Simulation summary

Within r²SCAN+rVV10, the (010) surface of Na2ZnGeO4 [Pc] is found to have a VBM depth below vacuum of 5.67 eV.
The (010) facet of Cd2Te3Zn [Cc] was studied in r²SCAN+rVV10, where its VBM depth below vacuum equals 5.50 eV.
The (210) surface of CaGd2BeO5 [Pna21] was studied in DFT (r2SCAN), where its VBM depth below vacuum equals 5.36 eV.
Within DFT (r2SCAN), the (210) facet of BaCu2Te2 [Pnma] is found to have a VBM depth below vacuum of 4.14 eV.
The (110) surface of RbPN2 [I-42d] was studied in r²SCAN+rVV10, where its VBM depth below vacuum equals 3.91 eV.
The (100) facet of ordered Sn0.5Ge0.5O2 [I41md] was studied in DFT (r2SCAN), where its VBM depth below vacuum equals 7.71 eV.
Within DFT (r2SCAN), the (0001) surface of SrBi2O6 [P-31m] is found to have a VBM depth below vacuum of 5.59 eV.
Within r²SCAN+rVV10, the (001) facet of BiScSe3 [Pnma] is found to have a VBM depth below vacuum of 5.70 eV.
The (0001) surface of BaSr2(PO4)2 [R-3m] was studied in DFT (r2SCAN), where its VBM depth below vacuum equals 5.04 eV.
The (010) surface of SrInAlTe4 [I222] was studied in DFT (r2SCAN), where its VBM depth below vacuum equals 5.84 eV.
The (001) facet of CrGaSe3 [Pnma] was studied in DFT (r2SCAN), where its VBM depth below vacuum equals 5.66 eV.
Within DFT (r2SCAN), the (10-14) surface of MgIn2N2 [R-3m] is found to have a VBM depth below vacuum of 4.07 eV.
The (10-11) facet of lead metagermanate [R-3] was studied in DFT (r2SCAN), where its VBM depth below vacuum equals 6.03 eV.
The (010) facet of Ba4O10Ti3 [Fmm2] was studied in r²SCAN+rVV10, where its VBM depth below vacuum equals 3.34 eV.
The (100) facet of gamma-calcium orthogermanate was studied in DFT (r2SCAN), where its VBM depth below vacuum equals 4.77 eV.
The (011) facet of AgCdInS3 [C2221] was studied in r²SCAN+rVV10, where its VBM depth below vacuum equals 6.12 eV.